asymmetric 61.9° grain boundary (1 -5 5)/(-7 -1 1) (Σ17) in bcc W; LAK + Landauer transport (remark: the same calculation in r2SCAN missed its lab check; a lower structure may exist); specific resistance 2.06 fΩ m²; mean electron reflection probability (incident from the (1 -5 5) grain) 58.5 %; mean electron reflection probability (incident from the (-7 -1 1) grain) 62.1 %; Landauer conductance per area 0.2923 ×10¹⁵ S/m²